DFT results

When monoclinic Mo₃NbS₃Se₅ [Pm, #6] is calculated with DFT-LDA, the volume is 19.1 Å³ per atom.

When a neutral tungsten-on-tantalum antisite defect (WTa) in tetragonal C₃NbTaW [I4mm, #107] (30-atom cell, from the pure elements) is calculated with DFT (r2SCAN) (remark: doubtful: it includes the strain energy of another functional's geometry), the formation energy is 1.77 eV.

When a neutral phosphorus-on-indium antisite defect (PIn) in InP (32-atom cell) is calculated with DFT-LDA, the mean outward shift of the defect site's first shell of neighbours is -0.113 Å and the largest shift of a host atom is 0.113 Å.

When trigonal Ge₂Sn [P3m1, #156] is calculated with PBE+D3(BJ), the density of states within about 0.4 eV of the Fermi level is 0.088 states/eV per atom.

We ran DFT (PBE) on the (100) surface of AgCu2Sn [Ama2] (4.4 Å film) and found that its mean distance to the nearest neighbour is 2.653 Å, its distance between the film's outermost nuclei is 2.549 Å and its shortest distance between two atoms is 2.515 Å.

When a neutral nitrogen interstitial (Nᵢ) in tetragonal C₂TaV [P4/mmm, #123] (32-atom cell, from the pure elements) is calculated with DFT (PBE) (remark: doubtful: it includes the strain energy of another functional's geometry), the formation energy is 4.42 eV.

When a (100) slab of rutile-type O₂Zr [P4₂/mnm, #136] (12.3 Å film) is calculated with HSE06@PBE, the ionization energy is 8.75 eV.

When an atomically thin sheet of ITe is calculated with HSE03, the electron affinity is 4.51 eV.